## triclinic SnPbGe2Si8 [P1, #1]
LAK results
remark: doubtful: it includes the strain energy of another functional's geometry
ΔE_mix vs. Cm SnGeSi4 and Cm PbGeSi4: 0.491 meV/atom